crystal & space group & case & functional & remark & surface energy [J/m2] \\
\hline
CuGeSc & No. 189 & (10$\bar{1}$0) slab, 5.6-Å-thick slab & HSE & doubtful: it includes the strain energy of another functional's geometry & 1.81 \\
AgSn$_4$ & No. 125 & (101) slab, 8.8-Å-thick slab & HSE & doubtful: it includes the strain energy of another functional's geometry & 0.42 \\